Calculated properties

monoclinic In$_{4}$AuCo$_{2}$Ti$_{4}$ (P2/m)
functional: SevenNet-l3i5 (machine-learned potential)
incompressibility: 98 GPa

rhombohedral MgPb$_{4}$Se$_{4}$Te (R3m)
functional: LAK
hole eff. mass (directional harmonic avg.): 0.173 m_e

orthorhombic InGa$_{6}$As$_{5}$Bi$_{2}$ (Imm2)
functional: PET-MAD-S 1.6 (machine-learned potential)
volume per atom: 26.0 A^3/atom

hexagonal NaKRbP (P6$_{3}$mc)
functional: HSEsol
strong-absorption onset (α = 10 μm⁻¹): 2.059 eV
589 nm reflectivity: 28.90 %
index of refraction n for 589 nm light: 3.218
imaginary refractive index (589 nm): 0.560
index of refraction n for 193 nm light: 0.729
imaginary refractive index (193 nm): 1.000

hexagonal CuCN$_{2}$ (P6$_{3}$/mmc)
functional: r2SCAN-L
calculated E$_{g}$: 0.00 eV

rhombohedral Sb$_{2}$Te$_{3}$ (R$\bar{3}$m), (10$\bar{1}$0)-plane biaxial strain: +0.75%
functional: DFT-LDA
density of states within about 0.2 eV of the Fermi energy: 0.271 states/eV per atom

trigonal NbHf$_{2}$Se$_{3}$Te$_{3}$ (P3m1)
functional: DFT-LDA
calculated E$_{g}$: 0.00 eV

cubic AlOsRuZr (F$\bar{4}$3m)
functional: HSE06 hybrid DFT
density of states within about 0.2 eV of the Fermi energy: 0.656 states/eV per atom
average Fermi velocity: 4.801 10⁵ m/s

hexagonal GaB$_{5}$N$_{4}$P$_{2}$ (P$\bar{6}$m2)
functional: rVV10
lowest zone-center optical phonon frequency (negative if imaginary): -211.4 cm-1

CdZnSe2 (P3m1)
functional: r2SCAN meta-GGA
lattice constant a: 4.155 Å
cell parameter along the c axis: 27.56 Å
crystal density: 5.411 g/cm3
mean NN distance: 2.514 Å

orthorhombic Ti$_{2}$ZrN (Cmmm)
functional: DFT (PBEsol)
lowest zone-center optical phonon frequency (negative if imaginary): 176.9 cm-1

hexagonal GaFe$_{6}$Ge (P$\bar{6}$m2), (0001)-plane biaxial strain: -2%
functional: r2SCAN meta-GGA
589 nm reflectivity: 58.56 %
index of refraction n for 589 nm light: 3.134
imaginary refractive index (589 nm): 3.628
index of refraction n for 193 nm light: 1.947
imaginary refractive index (193 nm): 1.788

Ru2AgNiAl4 (P4mm)
functional: mTASK
calculated E$_{g}$: 0.00 eV

monoclinic SbS$_{2}$ (C2/m)
functional: rev-vdW-DF2
volume per atom: 25.1 A^3/atom

rhombohedral VLi$_{3}$S$_{3}$Te (R3m)
functional: r2SCAN meta-GGA
Θ$_{D}$ (elastic): 177.2 K

LuZn2 (P6/mmm)
functional: WC
density of states within about 0.2 eV of the Fermi energy: 0.580 states/eV per atom
average Fermi velocity: 5.989 10⁵ m/s

triclinic Zn$_{2}$Mg$_{2}$HgSTe$_{4}$ (P1)
functional: HLE16
calculated E$_{g}$: 1.84 eV

orthorhombic NaSbO$_{3}$ (Cmcm), under uniaxial strain of +1% in the [010] direction
functional: HSE06@PBE
calculated E$_{g}$: 2.45 eV
experiment: unstrained NaSbO3 (ilmenite, R-3): band gap 3.6 eV

Ba2UNiO6 (Fm-3m)
functional: DFT (PBEsol)
volume per atom: 14.0 A^3/atom

TiRh (P4/mmm), -2% biaxial strain in the (001) plane
functional: DFT (PBEsol)
remark: doubtful
strain-induced change in total energy: 12.07 meV atom⁻¹

orthorhombic Hf$_{2}$TiWCrN$_{5}$ (Imm2)
functional: HSE06 hybrid DFT
remark: doubtful: the k-mesh, or the interpolation on it, may be too coarse
magnetization M: 0.13 μB/atom

trigonal CrMgRbCl$_{6}$ (P312), keeping the RbMgCrBr$_{6}$ lattice
functional: r2SCAN meta-GGA
largest on-site spin moment: 2.985 Bohr magnetons

tetragonal Al$_{2}$Fe$_{2}$Y (I4/mmm), ferromagnetic (110) sheets with alternating magnetization
functional: r2SCAN meta-GGA
density of states within about 0.4 eV of the Fermi energy: 0.677 states/eV per atom
largest on-site spin moment: 2.444 Bohr magnetons
total energy with respect to the ferromagnetically initialised solution: -23.04 meV per Fe atom

orthorhombic Mo$_{2}$C (Pbcn)
functional: r2SCAN meta-GGA
density of states within about 0.4 eV of the Fermi energy: 0.544 states/eV per atom

orthorhombic VBr$_{2}$Cl (Ama2), keeping the TiBr$_{2}$Cl lattice
functional: HSE12
magnetization M: 0.50 μB/atom

orthorhombic SnCu$_{2}$SiP$_{4}$ (Fmm2)
functional: DFT-LDA
remark: doubtful: it includes the strain energy of another functional's geometry
relative energy vs. I$\bar{4}$ ordering: -3.425 meV atom⁻¹

tetragonal AuRbCs$_{4}$O$_{2}$Se (P4/mmm)
functional: HSE06 hybrid DFT
calculated E$_{g}$: 2.30 eV

cubic Cu$_{4}$TaMg (F$\bar{4}$3m)
functional: MS0
ΔE$_{f}$: 0.06 eV/atom

C14H22CuN4 (P-1), at 0.5 GPa
functional: HSE06+D3(BJ)
remark: doubtful: the cell isn't fully relaxed; without LO-TO splitting
highest Γ-point phonon frequency: 3593 cm-1

Zr5GaSn2 (I4/mcm)
functional: DFT (PBEsol)
density of states within about 0.4 eV of the Fermi energy: 0.947 states/eV per atom

ZrTa3 (Fm-3m), on the lattice of TiTa3
functional: HSE06 hybrid DFT
elastic constant C$_{44}$: 73.08 GPa
Poisson's ratio ν$_{H}$ in the Hill approximation: 0.367
longitudinal sound velocity v$_{l}$ (polycrystalline): 4.459 km s⁻¹
isotropic aggregate V$_{S}$: 2.041 km s⁻¹
Θ$_{D}$ (elastic): 262.2 K

triclinic C$_{8}$H$_{9}$FN$_{2}$O$_{3}$ (P$\bar{1}$)
functional: HSE06+D3
remark: doubtful
hole eff. mass (directional harmonic avg.): 2.676 m_e